Simulation summary

amorphous InGaZnO4 of low density (5.24 g/cm³), O atom (bonded to 1 In, 1 Ga and 1 Zn; 2.31 Å from the defect) at an O vacancy (charge +2; the missing O was bonded to 2 Ga and 2 Zn; nearest metals Zn at 1.8 Å, Zn at 2.5 Å, Ga at 2.5 Å, Ga at 2.6 Å and Zn at 3.5 Å) by HSE06 on r2SCAN geometries (remark: such values missed their lab check; a learned potential made the glass; includes a lasting rearrangement of the glass) -> ¹⁷O quadrupole coupling constant (C_Q) 6.28 MHz
amorphous phase of In-Ga-Zn-O with 2:1:1 cation stoichiometry, O atom (bonded to 2 In and 1 Ga; 3.98 Å from the defect) at interstitial H (charge -1; as a hydroxyl; nearest metals Ga at 2.4 Å, Zn at 2.5 Å, In at 2.6 Å, Zn at 2.7 Å and Ga at 3.1 Å) by HSE06 on r2SCAN geometries (remark: such values missed their lab check; a learned potential made the glass; metals trap two of the electrons, and in HSE06 such forms are almost never as stable as charge +1; includes a lasting rearrangement of the glass) -> ¹⁷O quadrupole coupling constant (C_Q) 4.83 MHz